Crystal & Space group & System & Method & Remark & Lattice thermal conductivity at 300 K (perpendicular to c) [W/(m K)] & Lattice thermal conductivity at 300 K (along c) [W/(m K)] \\
\hline
ZnInGaO₄ (IGZO) & #160 & Ce-on-Zn substitution (Ce_Zn), modeled as ordered, q = +2 defects at 1E20/cm³, no phonon scattering by electrons or holes & HSE06 (partly with r²SCAN force constants) + T-matrix and Boltzmann transport & the same calculation in r2SCAN missed its lab check on dopants that give free carriers; the defect's scattering is probably a little low; the real, disordered material conducts heat much less well & 16.9 & 11.5 \\